First-principles data

PET-MAD-S 1.6+D3(BJ) (machine-learned potential) predicts that the (1 0 0) surface of orthorhombic HgZn<sub>4</sub>S<sub>3</sub>Se<sub>2</sub> [Imm2, no. 44] (3.9 Å film) has a surface energy σ of 0.48 J/m².
HSE06 predicts that a neutral Te vacancy (site 7 of 7) in Pb4Cd2SnTe7 [Cm] (42-atom cell, from the pure elements) (remark: doubtful: it includes the strain energy of another functional's geometry) has a formation energy of 2.23 eV.
PBEsol+DMFT gives the (100) surface of LaNiSiN [P4/nmm] (3.8 Å film) a largest long-lived d-shell local moment in the paramagnetic state of 0.027 μB, a largest equal-time local magnetic moment of any d shell of 0.969 μB and a quasiparticle mass renormalization of 1.099.
HISS+SOC gives the (11-20) surface of rhombohedral ScInSe<sub>2</sub> [R3m, no. 160] (5.7 Å film) an electron affinity (EA) of 3.45 eV.
r²SCAN gives the (1 1 0) surface of tetragonal Fe<sub>6</sub>Co [I4/mmm, no. 139] (4.0 Å film) a surface energy σ of 2.59 J/m².
HISS predicts that the (0 1 0) surface of monoclinic GaAlPSb [Cm, no. 8] (6.1 Å film) has a theoretical band gap of 1.32 eV.
r²SCAN gives the (11-20) surface of La2RuAlO6 [R-3] (5.5 Å film) an ionization potential of 4.98 eV.
PBEsol gives the (1 0 0) surface of tetragonal Cs<sub>2</sub>GeCl<sub>5</sub>Br [I4mm, no. 107] (11.0 Å film) an electron affinity (EA) of 4.82 eV.
BEEF-vdW gives a neutral tungsten-site vacancy in rhombohedral WMo<sub>7</sub> [R-3m, no. 166] (32-atom cell, Mo-rich) (remark: doubtful: it includes the strain energy of another functional's geometry) a formation energy of 2.84 eV.
PBEsol gives Ir a density of states within about 0.4 eV of the Fermi energy of 0.934 states/eV per atom.
r²SCAN predicts that a neutral Cu interstitial in Sr2Cu4ZnSi3 [P-4m2] (30-atom cell, from the pure elements) has a formation energy of 1.43 eV.
PET-OMAD-S (machine-learned potential) gives a neutral copper-site vacancy in cubic TiIrCuAl [F-43m, no. 216] (32-atom cell, from the pure elements) a formation energy of 0.38 eV.